Compound	Space group	Case	Theory	Remark	Result
MgZn2S2Se	P3m1	-	GGA-PBE	without LO-TO splitting	top optical phonon 344 cm-1
Cr1 Hf4 N5	I4/m, #87	-	r²SCAN	-	net moment 0.3 μB/atom
ordered W0.875Mo0.125	C2/m, #12	+1.6% uniaxial deformation along [010]	GGA-PBE	-	longest distance from W to its first shell of neighbours 2.780 Å; mean transverse strain -0.455 %
ordered ReS1.5Se0.5	P3m1, #156	-	r²SCAN+rVV10	-	volume 18 Å³/atom